Calculated properties

| Formula | Case | Theory | Remark | Stable charge across the gap of 4H-SiC [e] |
|---|---|---|---|---|
| a Si dangling bond (backed by three C) with added H near the interface of SiO2 on the polar faces of 4H-SiC (model 2) | 0.8 Å into the 4H-SiC from interface 1, the Si face, (0001), of 4H-SiC against SiO2 | DFT (r2SCAN) | one site in one model; shallow levels aren't counted; a lower structure may be missing | 0.00 |